When V5CN4 in I4/m is calculated with revTPSS (remark: doubtful: it includes the strain energy of another functional's geometry), the ΔEf is -0.95 eV atom⁻¹.